compound & space group & case & method & remark & result \\
\hline
Si-wadeite (K$_{2}$Si$_{4}$O$_{9}$) & - & positive charge carriers (holes) & r2SCAN+SOC & - & S (300 K, doping 1e+18 cm⁻³) 696 μV K⁻¹; S (300 K, doping 1e+19 cm⁻³) 497 μV K⁻¹; S (300 K, doping 1e+20 cm⁻³) 301 μV K⁻¹; S (300 K, doping 1e+21 cm⁻³) 120 μV K⁻¹ \\
trigonal BaMg$_{2}$Sb$_{2}$ & P$\bar{3}$m1 & positive charge carriers (holes) & r2SCAN+SOC & The undoped crystal's own electrons and holes change the coefficient by 10 μV/K or more up to 10¹⁸ per cm³ at 900 K, and the second set's often at heavier doping and lower temperature too. Those values hang on the gap, and on giving electrons and holes the same relaxation time. r2SCAN usually makes a gap too narrow. HSE06 gives these bands a gap of 1.14 eV & S (300 K, doping 1e+18 cm⁻³) 425 μV K⁻¹; S (300 K, doping 1e+19 cm⁻³) 240 μV K⁻¹; S (300 K, doping 1e+20 cm⁻³) 94 μV K⁻¹; S (300 K, doping 1e+21 cm⁻³) 30 μV K⁻¹ \\
BaPd(IO3)4 & P1 & electrons & HSE06+SOC & - & S (300 K, doping 1e+18 cm⁻³) -663 μV K⁻¹; S (300 K, doping 1e+19 cm⁻³) -465 μV K⁻¹; S (300 K, doping 1e+20 cm⁻³) -272 μV K⁻¹; S (300 K, doping 1e+21 cm⁻³) -108 μV K⁻¹ \\
cubic Cd$_{4}$Al$_{6}$O$_{12}$Te & I$\bar{4}$3m & n-type conduction & HSE06+SOC & - & S (300 K, doping 1e+18 cm⁻³) -361 μV K⁻¹; S (300 K, doping 1e+19 cm⁻³) -175 μV K⁻¹; S (300 K, doping 1e+20 cm⁻³) -50 μV K⁻¹ \\